Computed values

1. Al2SbP [R3m]: GGA-PBEsol E$_f$ -0.27 eV per atom